DFT results

1. (101)-oriented alpha-cristobalite SiO2 with 4.9 Q3 Si-OH surface sites per nm², band of the antisymmetric N-C stretch of CH3 bonded to N (mixed with the rock of CH3 bonded to C; 2 modes per cell) at the reacting site after the step O-H* + Mo(NtBu)2(NMe2)2 → O-Mo(NtBu)2(NMe2)* + HNMe2, slab model with a cell area of 1.6 nm²: r²SCAN+rVV10 (remark: not checked against measurements; the product may have lower forms) IR intensity per cell with the field normal to the surface 1.2 km/mol